Formula  Space group  System  Theory  Result  experiment
Al3As2In3Sb4  Cm, #8  -  GGA-PBE  lattice constant a 19.28 Å; lattice constant b 4.440 Å; lattice constant c 8.909 Å; density 4.763 g/cm³; mean distance to the nearest neighbour 2.662 Å; β of the conventional cell 103.8 °  -
ordered MoS1.5Se0.5  P-3m1, #164  (0001) plane strained biaxially by +3%  PBE+D3(BJ)  lattice constant a 3.274 Å; lattice constant c 24.24 Å; density 5.417 g/cm³; mean distance to the nearest neighbour 2.444 Å; shortest distance from Mo to its first shell of neighbours 2.420 Å; longest distance from Mo to its first shell of neighbours 2.535 Å  -
WMoCo6  P-6m2  at 2.5 GPa  GGA-PBEsol  lattice constant a 5.026 Å; lattice constant c 4.024 Å; density 11.95 g/cm³; mean distance to the nearest neighbour 2.454 Å  -
CeZn5  P6/mmm, #191  -  GGA-PBEsol  lattice constant a 5.262 Å; lattice constant c 4.180 Å; density 7.737 g/cm³; mean distance to the nearest neighbour 2.659 Å; shortest distance from Ce to its first shell of neighbours 3.038 Å; longest distance from Ce to its first shell of neighbours 3.360 Å  a = 5.42, c = 4.17 Å (hexagonal)
LiBiHf2O6  C2/m  -  GGA-PBE  lattice constant a 10.66 Å; lattice constant b 5.710 Å; lattice constant c 5.442 Å; density 7.197 g/cm³; mean distance to the nearest neighbour 2.032 Å; β of the conventional cell 111.2 °  -
Cd6Se5Te  Cm, #8  (100) plane strained biaxially by +0.8%  LDA  lattice constant a 22.14 Å; lattice constant b 4.344 Å; lattice constant c 7.096 Å; density 5.823 g/cm³; mean distance to the nearest neighbour 2.626 Å; shortest distance from Te to its first shell of neighbours 2.744 Å  -
tin triphosphide  R-3m, #166  +1.5% uniaxial strain parallel to [0001]  GGA-PBE  lattice constant a 7.437 Å; lattice constant c 10.93 Å; density 4.026 g/cm³; mean distance to the nearest neighbour 2.352 Å; shortest distance from Sn to its first shell of neighbours 2.708 Å; longest distance from Sn to its first shell of neighbours 2.992 Å  unstrained SnP3 (R-3m): a = 7.366 Å (XRD), density 4.1 g/cm³ (273 K)
HfS8Sn2Zr  C2/m, #12  +0.5% uniaxial strain parallel to [010]  r²SCAN  lattice constant a 12.78 Å; lattice constant b 7.380 Å; lattice constant c 7.340 Å; density 4.449 g/cm³; mean distance to the nearest neighbour 2.554 Å; shortest distance from Zr to its first shell of neighbours 2.569 Å  -
CaCo3F12K4  P-1, #2  -  PBE+U  lattice constant a 6.018 Å; lattice constant b 6.047 Å; lattice constant c 10.43 Å  -
ordered Hf0.4Zr0.6N  R-3m, #166  (0001) plane strained biaxially by -1.5%  GGA-PBE  lattice constant a 3.184 Å; lattice constant c 40.11 Å; density 9.909 g/cm³; mean distance to the nearest neighbour 2.259 Å; shortest distance from Zr to its first shell of neighbours 2.276 Å; longest distance from Zr to its first shell of neighbours 2.309 Å  -
Li2O6SnW  P4/m, #83  -  GGA-PBEsol  lattice constant a 5.375 Å; lattice constant c 3.889 Å; density 6.094 g/cm³; mean distance to the nearest neighbour 2.002 Å  -
Nb2Mo2Se5S  Pm  +0.8% biaxial strain in the (001) plane  GGA-PBE  lattice constant a 6.636 Å; lattice constant b 3.397 Å; lattice constant c 9.112 Å; density 6.756 g/cm³; mean distance to the nearest neighbour 2.536 Å; shortest distance from Se to its first shell of neighbours 2.454 Å  -